DFT results

We ran r²SCAN+rVV10 on a Xe atom (bonded to Ru of the surface) of reacted XeF2 (split into Xe (on Ru), F (on Al) and F (on Al and Ru)) on bare RuAl(110) surface (surface concentration Γ = 1.00 nm⁻²) (remark: other products may be lower) and found that its Xe–Ru bond length to the surface is 2.93 angstrom and its height above the topmost non-hydrogen atom of the adsorbate-free surface is 3.0 angstrom. We ran r²SCAN+rVV10 on a Xe atom (bonded to Ru of the surface) of reacted XeF2 (split into Xe (on Ru) and 2 × F (on Ru)) on (0001) face of ruthenium with 25% of its hcp hollows filled by oxygen in a 2×2 superstructure (surface concentration Γ = 0.99 nm⁻²) (remark: other products may be lower) and found that its Xe–Ru bond length to the surface is 2.96 angstrom and its height above the topmost non-hydrogen atom of the adsorbate-free surface is 1.8 angstrom.